Calculated properties

compound & symmetry & system & theory & remark & result \\
\hline
methylated amorphous SiO2 (a model of SiOCH), with 2.8 Si-CH3 and 1.4 OH per nm² & - & reaction O-H* + Ru(acac)2(CO)2 → O-Ru(acac)(CO)2* + Hacac (Ru(acac)2(CO)2 = bis(acetylacetonato)dicarbonylruthenium) at a full inhibitor layer of bis(dimethylamino)dimethylsilane (bound by SiMe2(NMe2)2 + H* → SiC4H12N* + C2H7N; 0.7 per nm²), 1.45 nm² cell & optB88-vdW//r2SCAN+rVV10 & not checked against measurements; one patch of a glass that a learned potential made; the slab may have a lower form & E(adsorbed products) − E(separated reactants) -0.04 eV; reaction energy to the fully separated products, referenced to the separated reactants 1.36 eV \\
the reaction MoN* → Mo* + N* on Mo(110) & - & - & r2SCAN+rVV10//rev-vdW-DF2 & the same calculation in rev-vdW-DF2 missed its lab check & activation energy from the adsorbed reactant 0.50 eV \\
CCCHCO(ads) → CHCO(ads) + C2(ads) on W(110) & - & - & RPBE//rev-vdW-DF2 & not checked against measurements & reaction energy at infinite separation of the adsorbed species -0.96 eV \\
aqueous SiH(OH)$_{2}$-GeH$_{3}$ + OH⁻ reaction (Si–Ge cleavage, SiGe cluster model) & - & 3 additional explicit water molecules, 1 M etchant, associative mechanism & ωB97M-V/C-PCM//B3LYP-D4 & this method missed its lab check; ωB97M-V's barriers for Ge and SiGe are far above those from measured etch rates & Gibbs energy of activation at 25 °C taken as the largest increase from the reactants or any preceding minimum 40.0 kJ/mol; log10 of the per-bond transition state theory rate in s⁻¹ at 25 °C in 1 M etchant 5.8 \\
β-Ga$_{2}$O$_{3}$ & - & gallium self-interstitial adjacent to carbon at the oxygen position, charge +3, on the Ga site with 4 O at 1.84 to 1.87 Å and the O site with 3 Ga at 1.84 to 1.94 Å, atom: C with 1 O at 1.56 Å and 3 Ga at 1.91 to 2.01 Å, part of the defect & r2SCAN ΔSCF & such values missed their lab check & initial-state term of ΔE$_{B}$(C 1s) (reference: interstitial C, defect charge +4) -6.29 eV \\
C at the Rh(111)/TaN(0001) coincidence interface with Ta-terminated WC-type TaN & - & area per solute 1.00 nm², supercell with 16:13 surface cells, rotation angle 13.9°, in-plane strains in TaN of 1.5% and 1.5% & DFT-PBEsol & the same calculation in r2SCAN missed its lab check; an idealized interface, with no sites tried inside the TaN; the conductor would break within itself first & Rice-Wang ΔW$_{sep}$ per solute, solute retained on the cleaved TaN surface (< 0 embrittling) -0.36 eV \\
Ti & P63/mmc & open step along [1-100] on the (0001) surface, unreconstructed, one layer high, from the vicinal (11-24) surface with terraces 2.9 Å wide, mean of two alternating steps & RPBE on rescaled PBEsol geometries & such dipoles came out smaller than the few measured ones & dipole moment per step-edge period μ$_{step}$ (positive for a work function decrease) 0.593 D \\
bare RuAl(110) & - & Cl atom (in Cl2Si; bonded to Si) of reacted SiCl4 (split into Cl2Si (on Ru) and 2 × Cl (on Al and Ru)), coverage 1.00 per nm² & r2SCAN+rVV10 & other products may be lower & Cl-Si bond distance 2.05 Å; z coordinate relative to the highest non-hydrogen atom of the slab without adsorbate 4.0 Å \\
w-Al$_{0.67}$Sc$_{0.33}$N with 12.5% Si and 4.17% compensating vacancies on the cation sublattice & - & zero external stress, random alloy modelled by one Al$_{24}$Sc$_{16}$Si$_{6}$N$_{48}$ SQS & r2SCAN+rVV10 & - & effective coordination number around N 3.4; mean bond length of nitrogen atoms 1.908 Å \\
AlHI$_{2}$ surface species on an Al$_{3}$Ti(110) slab with aluminum termination & - & - & rev-vdW-DF2 & this method missed its lab check on binding energies & adsorption free energy in the harmonic approximation at 200 °C and 10 Pa -0.96 eV; adsorption free energy in the harmonic approximation at 300 °C and 10 Pa -0.69 eV; adsorption free energy in the harmonic approximation at 400 °C and 10 Pa -0.42 eV \\
amorphous phase of InGaZnO$_{4}$ (270 K/ps quench) & - & Ga atom (bonded to 5 O; 3.72 Å from the defect) at interstitial H (charge -1; as H on metal; nearest metals Zn at 1.7 Å, In at 1.9 Å, Zn at 2.6 Å, Ga at 2.8 Å and Ga at 3.0 Å) & DFT-r2SCAN & such values missed their lab check; a learned potential made the glass; usually not the lowest form at this charge & gallium-71 quadrupolar coupling C_Q -10.2 MHz; quadrupolar asymmetry 0.58 \\
a single O adatom on Cu(100) & - & - & r2SCAN+rVV10 & - & d$_{min}$(adatom–Cu) at the saddle point of the lowest-energy hopping path 1.80 Å; transition-state height above the clean surface's topmost atom, for the lowest-barrier hop 1.30 Å; q$_{Bader}$(TS), lowest-barrier hop -0.96 e; Hirshfeld spin moment (absolute value) of the diffusing adatom at the top of the lowest hopping barrier 0.00 Bohr magnetons \\
In & No. 139 & (100) single crystal, transport along [010], fully diffuse surface scattering (p = 0) & r2SCAN + a Boltzmann size-effect model & - & film resistivity ρ at t = 5 nm, T = 295 K 15.5 μΩ cm; film resistivity ρ at t = 10 nm, T = 295 K 12.8 μΩ cm; film resistivity ρ at t = 20 nm, T = 295 K 11.4 μΩ cm \\
the 180° domain wall on (100) in polar orthorhombic (Pca21) Hf0.5Zr0.5O2 & - & with the tetragonal pattern reversed and the polar layers in register, cations ordered in planes that alternate along c & LDA on r2SCAN+rVV10 geometries & not checked against measurements & domain wall formation energy per unit area 262.9 mJ/m²; wall-migration barrier for the entire wall advancing one step, each O staying in its own cation tetrahedron 864.3 mJ/m² \\
amorphous In-Ga-Zn oxide (In:Ga:Zn = 5:1:3) & - & Zn atom (neighbours O at 1.93, 1.97, 2.01 and 2.02 Å; nearest metal In at 3.05 Å; 2.17 Å from the defect) at interstitial H (charge +1; as a hydroxyl; nearest metals Zn at 2.2 Å, Ga at 2.5 Å, In at 2.7 Å, In at 2.7 Å and In at 2.7 Å) & LAK ΔSCF on r2SCAN geometries & not checked against measurements; a learned potential made the glass; the structure isn't a minimum in HSE06; without the cell's charged background, about 0.2 eV higher per unit of positive charge & Zn 2p core-level shift (CLS) from the mean Zn binding energy in the pristine film 0.32 eV \\
polar orthorhombic (Pca21) ZrO2 with Y on 6.25% of the cation sites and Ta on 6.25% of the cation sites & - & stress-free, one quasi-random Zr28Y2Ta2O64 cell, uniform polarization reversal with the polar and spacer layers swapping roles & r2SCAN+rVV10 & the band's highest image may be no saddle; another path to the same state is lower & transition-state cell volume normalised by the number of cation sites 36.88 Å^3; calculated bandgap (at the transition state) 4.66 eV \\
free-standing (001) slab of polar orthorhombic (Pca21) HfO$_{2}$ with 12 cation layers & - & polar c axis, 26 Å² surface cell with 2 H$_{2}$O adsorbed per face and 1 H⁺ moved from the P+ face to the P− face & one-shot HSE06 on r2SCAN+rVV10 orbitals and geometries & not checked against measurements; rough, as the bare film leaves this phase & H$_{2}$O adsorption energy per cell relative to the bare film (negative = favorable) -5.122 eV \\
free-standing (001) slab of polar orthorhombic (Pca21) ZrO$_{2}$ with 6 cation layers & - & 1 N on O sites at the positive face and as many added H⁺ at the negative face per 27 Å² cell, polar c axis & PBEsol on r2SCAN+rVV10 geometries & not checked against measurements; rough, as the bare film leaves this phase & reaction energy ΔE$_{r}$ of the bare film with NH$_{3}$, releasing H$_{2}$O, per pair of charges placed on the faces (negative if exothermic) 1.830 eV \\
zincblende GaAs & - & germanium at the gallium position, using elemental reference phases for the atomic chemical potentials & r2SCAN with HSE06 band edges & not checked against measurements & formation energy (E$_{F}$ = E$_{g}$/2) 1.14 eV; defect charge state q (E$_{F}$ at midgap) 1 e \\
monoclinic (P21/c) ZrO2 with Gd on 12.5% of the cation sites, Ge on 6.25% of the cation sites and compensating vacancies on 3.12% of the O sites & - & stress-free, one quasi-random Zr26Gd4Ge2O62 cell & DFT-r2SCAN & not checked against measurements; the polar phase is strongly distorted & energy referenced to the polar Pca21 structure -3.9 meV per formula unit \\
Si$_{0.5}$Ge$_{0.5}$(100)-(2×1):H (one H bonded to each dimer atom) & - & band of the bend of GeH bonded to Ge and two Si (2 modes per cell) at the reacting site after the step Si-H* + MoO2Cl2 → Si-MoO2Cl* + HCl, slab model with a cell area of 1.2 nm² & r2SCAN+rVV10 & one random arrangement of the alloy; the product may have lower forms & lower end of the band's harmonic frequency range 559 cm-1; highest harmonic normal-mode frequency within the band 587 cm-1 \\
Si(111), with one H on each top Si atom & - & etch step (*Si)GeI3 + H(g) → *Si• + GeHI3(g) (H• breaking the last Ge-Si back bond, from the Ge side), 1.15 nm² cell & HSE06-D3(BJ)//r2SCAN+rVV10 & this method missed its lab check on barriers; its electronic state is in doubt; semilocal DFT tends to lower or remove radicals' barriers & activation energy of the reverse reaction, measured from the adsorbed products 1.02 eV; overall barrier including desorption (largest rise from any state to a later one) 0.72 eV \\
gas-phase dissociation SiH2(OiPr) → SiH2 + OiPr & - & - & ωB97M-V//ωB97X-D3(BJ) & not checked against measurements & BDE at 0 K 3.64 eV \\
Si–O scission in Si(OH)$_{2}$F-OH by H$_{3}$PO$_{4}$(aq) & - & 3 additional explicit water molecules, 1 M etchant, associative mechanism & ωB97M-V/SMD//B3LYP-D4 & this method missed its lab check & gas-phase electronic contribution to the activation free energy at 25 °C -138.1 kJ/mol; implicit-solvent correction to the activation free energy at 25 °C 106.7 kJ/mol; ZPE correction to the activation free energy at 25 °C 14.1 kJ/mol; thermal contribution to the activation enthalpy (excluding zero-point energy) at 25 °C -4.4 kJ/mol; −TΔ‡S (25 °C) 63.3 kJ/mol \\